We ran r²SCAN with half a core hole on the O atom (of those within 4 Å) whose 1s level changes most at an O vacancy (charge +2) in amorphous In-Ga-Zn oxide (In:Ga:Zn = 2:1:1) (remark: such values missed their lab check; a learned potential made the glass; some sites aren't minima in HSE06; some sites include a lasting rearrangement of the glass) and found that its mean shift of the O K-edge absorption onset for the 3 sites coordinated by 2 In and 2 Zn, relative to the same atom in the defect-free structure is -0.26 eV, its mean shift of the O K-edge absorption onset for the 3 sites coordinated by 3 In and 1 Ga, relative to the same atom in the defect-free structure is -0.20 eV, its edge-onset shift of the O K-edge X-ray absorption, same atom with versus without the defect, mean over 6 sites bonded to 1 In, 1 Ga and 1 Zn is -0.23 eV, its O K-edge absorption centroid shift relative to the same atom without the defect, averaged over 34 sites is -0.14 eV, its minimum signed shift among 34 sites of the O K-edge NEXAFS centroid from that of the same atom in the defect-free cell is -0.60 eV and its O K-edge absorption centroid shift relative to the same atom without the defect, maximum over 34 sites is 0.62 eV.

When an O atom (neighbours Ga at 1.80 Å (which has 4 O), Ga at 2.03 Å (3 O), In at 2.11 Å (5 O); 3.17 Å from the defect) at an O vacancy (charge 0; the missing O was bonded to 1 In and 3 Ga; nearest metals Ga at 1.5 Å, Ga at 2.0 Å, Ga at 2.4 Å, In at 2.5 Å and Ga at 3.2 Å) in In-Ga-Zn oxide (amorphous, 1:4:1 metal atomic ratio) is calculated with LAK with a full core hole on r²SCAN geometries (remark: such values missed their lab check; a learned potential made the glass), the E_onset(with defect) − E_onset(without defect) for the same atom's O K-edge absorption is -0.96 eV and the O K-edge absorption centroid shift relative to the same atom without the defect is 0.00 eV.

When an O atom (of a hydroxyl; neighbours Ga at 1.86 Å (which has 4 O), Zn at 1.97 Å (4 O); H at 0.986 Å; 0.99 Å from the defect) at interstitial H (charge +1; as a hydroxyl; nearest metals Ga at 2.4 Å, Zn at 2.4 Å, Ga at 2.7 Å, Ga at 2.7 Å and Zn at 2.9 Å) in non-crystalline Ga-Zn oxide of metal composition Ga:Zn = 1:1 is calculated with r²SCAN with half a core hole (remark: such values missed their lab check; a learned potential made the glass; includes a lasting rearrangement of the glass), the E_onset(with defect) − E_onset(without defect) for the same atom's O K-edge absorption is 1.86 eV and the O K-edge absorption centroid shift relative to the same atom without the defect is 1.48 eV.

When an O atom (of a hydroxyl; neighbours Zn at 2.01 Å (which has 4 O), Zn at 2.01 Å (4 O), Zn at 2.04 Å (4 O); H at 0.977 Å; 0.98 Å from the defect) at interstitial H (charge +1; as a hydroxyl; nearest metals Zn at 2.4 Å, Zn at 2.5 Å, Zn at 2.6 Å, Zn at 2.6 Å and Ga at 2.8 Å) in amorphous Ga-Zn oxide (Ga:Zn = 1:5) is calculated with r²SCAN with half a core hole (remark: such values missed their lab check; a learned potential made the glass), the E_onset(with defect) − E_onset(without defect) for the same atom's O K-edge absorption is 2.41 eV and the O K-edge absorption centroid shift relative to the same atom without the defect is 1.18 eV.

We ran LAK with a full core hole on r²SCAN geometries on an O atom (of a hydroxyl; neighbours Ga at 2.08 Å (which has 6 O), In at 2.14 Å (5 O), Ga at 2.16 Å (5 O); H at 0.992 Å; 0.99 Å from the defect) at interstitial H (charge +1; as a hydroxyl; nearest metals In at 2.6 Å, Ga at 2.6 Å, Ga at 2.7 Å, In at 2.9 Å and In at 2.9 Å) in non-crystalline In-Ga oxide of metal composition In:Ga = 3:1 (remark: such values missed their lab check; a learned potential made the glass) and found that its E_onset(with defect) − E_onset(without defect) for the same atom's O K-edge absorption is 2.02 eV and its O K-edge absorption centroid shift relative to the same atom without the defect is 0.86 eV.

We ran LAK with a full core hole on r²SCAN geometries on an O atom (neighbours Ga at 1.92 Å (which has 3 O), Zn at 1.93 Å (3 O), Zn at 1.94 Å (4 O), Zn at 2.08 Å (4 O); 2.83 Å from the defect) at an O vacancy (charge 0; the missing O was bonded to 2 Ga and 1 Zn; nearest metals Ga at 1.5 Å, Ga at 1.6 Å, Zn at 1.9 Å, Zn at 3.1 Å and Ga at 3.7 Å) in reduced-density amorphous InGaZnO4 (ρ = 5.24 g cm⁻³) (remark: such values missed their lab check; a learned potential made the glass) and found that its E_onset(with defect) − E_onset(without defect) for the same atom's O K-edge absorption is -0.40 eV and its O K-edge absorption centroid shift relative to the same atom without the defect is -0.11 eV.

We ran r²SCAN with a full core hole on an O atom (neighbours Zn at 1.96 Å (which has 4 O), Zn at 2.04 Å (4 O), Zn at 2.05 Å (4 O), In at 2.14 Å (5 O); 2.43 Å from the defect) at an O vacancy (charge +2; the missing O was bonded to 1 In and 3 Zn; nearest metals Zn at 1.8 Å, Zn at 2.0 Å, Zn at 2.2 Å, In at 2.4 Å and Ga at 3.5 Å) in In-Ga-Zn oxide (amorphous, 1:1:4 metal atomic ratio) (remark: such values missed their lab check; a learned potential made the glass) and found that its E_onset(with defect) − E_onset(without defect) for the same atom's O K-edge absorption is -0.31 eV and its O K-edge absorption centroid shift relative to the same atom without the defect is 0.01 eV.

We ran LAK with a full core hole on r²SCAN geometries on an O atom (neighbours Zn at 2.07 Å (which has 4 O), In at 2.11 Å (4 O), In at 2.12 Å (4 O), Zn at 2.23 Å (4 O); 2.32 Å from the defect) at an O vacancy (charge +2; the missing O was bonded to 3 In and 1 Zn; nearest metals In at 2.3 Å, In at 2.4 Å, In at 2.7 Å, Zn at 2.8 Å and Zn at 3.2 Å) in non-crystalline In-Zn oxide of metal composition In:Zn = 1:5 (remark: such values missed their lab check; a learned potential made the glass) and found that its E_onset(with defect) − E_onset(without defect) for the same atom's O K-edge absorption is -0.18 eV and its O K-edge absorption centroid shift relative to the same atom without the defect is -0.54 eV.

When an O atom (of a hydroxyl; neighbours Zn at 1.90 Å (which has 4 O), Zn at 2.03 Å (4 O), In at 2.35 Å (5 O); H at 1.002 Å; 1.0 Å from the defect) at interstitial H (charge +1; as a hydroxyl; nearest metals Zn at 2.5 Å, Zn at 2.5 Å, In at 2.7 Å, In at 3.0 Å and In at 3.0 Å) in non-crystalline In-Zn oxide of metal composition In:Zn = 1:1 is calculated with LAK with a full core hole on r²SCAN geometries (remark: such values missed their lab check; a learned potential made the glass), the E_onset(with defect) − E_onset(without defect) for the same atom's O K-edge absorption is 2.36 eV and the O K-edge absorption centroid shift relative to the same atom without the defect is 1.11 eV.

We ran r²SCAN with a full core hole on an O atom (neighbours Ga at 1.87 Å (which has 4 O), Ga at 1.88 Å (4 O), Ga at 1.92 Å (4 O); 2.9 Å from the defect) at an O vacancy (charge 0; the missing O was bonded to 1 In and 2 Ga; nearest metals Ga at 1.6 Å, In at 1.7 Å, Ga at 2.8 Å, Ga at 3.2 Å and Ga at 3.6 Å) in In-Ga-Zn oxide (amorphous, 2:3:1 metal atomic ratio) (remark: such values missed their lab check; a learned potential made the glass; includes a lasting rearrangement of the glass) and found that its E_onset(with defect) − E_onset(without defect) for the same atom's O K-edge absorption is 0.52 eV and its O K-edge absorption centroid shift relative to the same atom without the defect is 0.15 eV.

When an O atom (neighbours Ga at 1.82 Å (which has 4 O), Zn at 2.05 Å (4 O), Zn at 2.12 Å (5 O), In at 2.18 Å (5 O); 2.57 Å from the defect) at an O vacancy (charge 0; the missing O was bonded to 2 In and 1 Ga; nearest metals In at 1.7 Å, In at 1.8 Å, Ga at 2.4 Å, In at 3.0 Å and Ga at 3.4 Å) in In-Ga-Zn oxide (amorphous, 3:2:1 metal atomic ratio) is calculated with r²SCAN with a full core hole (remark: such values missed their lab check; a learned potential made the glass), the E_onset(with defect) − E_onset(without defect) for the same atom's O K-edge absorption is -0.35 eV and the O K-edge absorption centroid shift relative to the same atom without the defect is -0.17 eV.

We ran LAK with a full core hole on r²SCAN geometries on an O atom (of a hydroxyl; neighbours Ga at 1.89 Å (which has 5 O), Zn at 1.95 Å (4 O); H at 0.968 Å; 0.97 Å from the defect) at interstitial H (charge +1; as a hydroxyl; nearest metals Zn at 2.4 Å, Ga at 2.4 Å, Ga at 2.6 Å, Zn at 2.6 Å and Ga at 2.8 Å) in amorphous Ga-Zn oxide (Ga:Zn = 2:1) (remark: such values missed their lab check; a learned potential made the glass; includes a lasting rearrangement of the glass) and found that its E_onset(with defect) − E_onset(without defect) for the same atom's O K-edge absorption is 2.14 eV and its O K-edge absorption centroid shift relative to the same atom without the defect is 0.82 eV.

We ran LAK with a full core hole on r²SCAN geometries on an O atom (neighbours In at 2.14 Å (which has 5 O), In at 2.18 Å (6 O), In at 2.18 Å (6 O), In at 2.37 Å (6 O); 3.35 Å from the defect) at an O vacancy (charge +2; the missing O was bonded to 2 In and 1 Zn; nearest metals Zn at 2.1 Å, In at 2.5 Å, In at 2.5 Å, Zn at 2.6 Å and In at 3.4 Å) in amorphous In-Zn oxide (In:Zn = 5:1) (remark: such values missed their lab check; a learned potential made the glass) and found that its E_onset(with defect) − E_onset(without defect) for the same atom's O K-edge absorption is -0.06 eV and its O K-edge absorption centroid shift relative to the same atom without the defect is -0.21 eV.

When an O atom (neighbours Ga at 1.84 Å (which has 4 O), Ga at 1.95 Å (4 O), Ga at 2.09 Å (4 O); 1.99 Å from the defect) at an O vacancy (charge +2; the missing O was bonded to 3 Ga; nearest metals Ga at 1.7 Å, Ga at 2.4 Å, Ga at 2.7 Å, Ga at 2.9 Å and Ga at 3.2 Å) in non-crystalline Ga-Zn oxide of metal composition Ga:Zn = 5:1 is calculated with LAK with a full core hole on r²SCAN geometries (remark: such values missed their lab check; a learned potential made the glass), the E_onset(with defect) − E_onset(without defect) for the same atom's O K-edge absorption is -0.19 eV and the O K-edge absorption centroid shift relative to the same atom without the defect is -0.55 eV.

We ran LAK with a full core hole on r²SCAN geometries on an O atom (neighbours Ga at 1.91 Å (which has 4 O), Ga at 1.95 Å (4 O), In at 2.15 Å (5 O); 1.7 Å from the defect) at an O vacancy (charge +2; the missing O was bonded to 1 In and 2 Ga; nearest metals Ga at 1.8 Å, In at 2.1 Å, Ga at 2.6 Å, Ga at 3.2 Å and In at 3.3 Å) in amorphous In-Ga oxide (In:Ga = 1:2) (remark: such values missed their lab check; a learned potential made the glass; includes a lasting rearrangement of the glass) and found that its E_onset(with defect) − E_onset(without defect) for the same atom's O K-edge absorption is -0.08 eV and its O K-edge absorption centroid shift relative to the same atom without the defect is 0.29 eV.

When an O atom (neighbours Zn at 1.90 Å (which has 4 O), Zn at 2.01 Å (4 O), Zn at 2.02 Å (4 O), In at 2.08 Å (5 O); 2.39 Å from the defect) at an O vacancy (charge +2; the missing O was bonded to 2 In and 2 Zn; nearest metals Zn at 2.1 Å, Zn at 2.5 Å, In at 2.5 Å, Zn at 2.9 Å and In at 2.9 Å) in non-crystalline In-Zn oxide of metal composition In:Zn = 1:3 is calculated with r²SCAN with half a core hole (remark: such values missed their lab check; a learned potential made the glass; includes a lasting rearrangement of the glass), the E_onset(with defect) − E_onset(without defect) for the same atom's O K-edge absorption is -0.22 eV and the O K-edge absorption centroid shift relative to the same atom without the defect is 0.19 eV.

When the O atom (of those within 4 Å) whose 1s level changes most at an O vacancy (charge +2) in am-Ga2O3 is calculated with r²SCAN with half a core hole (remark: such values missed their lab check; a learned potential made the glass; some sites aren't minima in HSE06; some sites include a lasting rearrangement of the glass), the O K-edge XAS onset shift vs. the same atom without the defect (mean of 39 sites) is -0.06 eV, the edge-onset shift ΔE in the O K-edge absorption spectrum versus the same atom in the defect-free host, lowest of 39 sites is -2.34 eV, the defect-induced shift of the O K-edge XAS onset for the same atom (highest of 39 sites) is 0.92 eV, the variability (1 SD) of the O K-edge absorption threshold shift across 39 sites is 0.59 eV, the ΔE_onset(O K-edge), defect minus pristine at the same atom, mean of 34 sites bonded to 3 Ga is 0.07 eV and the ΔE_onset(O K-edge), defect minus pristine at the same atom, mean of 3 sites bonded to 4 Ga is -0.45 eV.

We ran LAK with a full core hole on r²SCAN geometries on a hydroxyl's O at interstitial H (charge +1) in non-crystalline In-Zn oxide of metal composition In:Zn = 2:1 (remark: such values missed their lab check; a learned potential made the glass; some sites aren't minima in HSE06; some sites include a lasting rearrangement of the glass) and found that its O K-edge XAS onset shift vs. the same atom without the defect (mean of 32 sites) is 1.93 eV, its edge-onset shift ΔE in the O K-edge absorption spectrum versus the same atom in the defect-free host, lowest of 32 sites is 0.86 eV, its defect-induced shift of the O K-edge XAS onset for the same atom (highest of 32 sites) is 2.45 eV, its variability (1 SD) of the O K-edge absorption threshold shift across 32 sites is 0.34 eV, its ΔE_onset(O K-edge), defect minus pristine at the same atom, mean of 5 sites bonded to 2 In is 1.82 eV and its mean shift of the O K-edge absorption onset for the 10 sites coordinated by 2 In and 1 Zn, relative to the same atom in the defect-free structure is 2.00 eV.

We ran LAK with a full core hole on r²SCAN geometries on an O atom (of a hydroxyl; neighbours In at 2.09 Å (which has 5 O), In at 2.28 Å (6 O), In at 2.41 Å (6 O); H at 0.972 Å; 0.97 Å from the defect) at interstitial H (charge +1; as a hydroxyl; nearest metals In at 2.5 Å, In at 2.5 Å, In at 2.8 Å, In at 3.0 Å and In at 3.3 Å) in In-Ga-Zn oxide (amorphous, 4:1:1 metal atomic ratio) (remark: such values missed their lab check; a learned potential made the glass) and found that its E_onset(with defect) − E_onset(without defect) for the same atom's O K-edge absorption is 2.29 eV and its O K-edge absorption centroid shift relative to the same atom without the defect is 0.80 eV.

We ran r²SCAN with a full core hole on an O atom (of a hydroxyl; neighbours Ga at 1.86 Å (which has 5 O), In at 2.26 Å (6 O); H at 0.982 Å; 0.98 Å from the defect) at interstitial H (charge +1; as a hydroxyl; nearest metals Ga at 2.3 Å, Ga at 2.5 Å, Ga at 2.7 Å, In at 2.9 Å and In at 3.1 Å) in amorphous In-Ga oxide (In:Ga = 1:5) (remark: such values missed their lab check; a learned potential made the glass) and found that its E_onset(with defect) − E_onset(without defect) for the same atom's O K-edge absorption is 1.14 eV and its O K-edge absorption centroid shift relative to the same atom without the defect is 0.96 eV.

When an O atom (neighbours Ga at 1.79 Å (which has 4 O), In at 2.15 Å (6 O), In at 2.16 Å (6 O); 3.67 Å from the defect) at an O vacancy (charge 0; the missing O was bonded to 1 In and 2 Zn; nearest metals In at 1.2 Å, Zn at 2.3 Å, Zn at 2.4 Å, In at 3.0 Å and Zn at 3.1 Å) in In-Ga-Zn oxide (amorphous, 2:1:3 metal atomic ratio) is calculated with LAK with a full core hole on r²SCAN geometries (remark: such values missed their lab check; a learned potential made the glass; includes a lasting rearrangement of the glass), the E_onset(with defect) − E_onset(without defect) for the same atom's O K-edge absorption is -0.37 eV and the O K-edge absorption centroid shift relative to the same atom without the defect is -0.02 eV.

We ran r²SCAN with half a core hole on an O atom (neighbours Ga at 1.87 Å (which has 4 O), Zn at 2.08 Å (4 O), In at 2.18 Å (6 O), In at 2.40 Å (6 O); 2.6 Å from the defect) at an O vacancy (charge +2; the missing O was bonded to 1 In and 2 Ga; nearest metals In at 2.4 Å, Ga at 2.4 Å, Zn at 2.7 Å, Zn at 2.8 Å and Zn at 3.0 Å) in amorphous In-Ga-Zn oxide (In:Ga:Zn = 1:2:1) (remark: such values missed their lab check; a learned potential made the glass) and found that its E_onset(with defect) − E_onset(without defect) for the same atom's O K-edge absorption is -0.24 eV and its O K-edge absorption centroid shift relative to the same atom without the defect is -0.32 eV.

We ran r²SCAN with half a core hole on an O atom (neighbours Ga at 1.88 Å (which has 4 O), In at 2.10 Å (6 O), In at 2.25 Å (5 O), Zn at 2.44 Å (5 O); 3.33 Å from the defect) at an O vacancy (charge +2; the missing O was bonded to 3 In and 1 Ga; nearest metals Ga at 2.0 Å, In at 2.3 Å, In at 2.4 Å, In at 2.9 Å and In at 3.5 Å) in In-Ga-Zn oxide (amorphous, 10:1:1 metal atomic ratio) (remark: such values missed their lab check; a learned potential made the glass; includes a lasting rearrangement of the glass) and found that its E_onset(with defect) − E_onset(without defect) for the same atom's O K-edge absorption is -0.88 eV and its O K-edge absorption centroid shift relative to the same atom without the defect is -0.53 eV.

When an O atom (neighbours Ga at 1.91 Å (which has 4 O), Ga at 1.98 Å (4 O), In at 2.19 Å (5 O), In at 2.26 Å (6 O); 2.0 Å from the defect) at an O vacancy (charge +2; the missing O was bonded to 1 In and 2 Ga; nearest metals Ga at 1.8 Å, In at 2.4 Å, Ga at 2.7 Å, Ga at 3.2 Å and In at 3.6 Å) in In-Ga-Zn oxide (amorphous, 1:1:2 metal atomic ratio) is calculated with LAK with a full core hole on r²SCAN geometries (remark: such values missed their lab check; a learned potential made the glass), the E_onset(with defect) − E_onset(without defect) for the same atom's O K-edge absorption is -0.10 eV and the O K-edge absorption centroid shift relative to the same atom without the defect is 0.07 eV.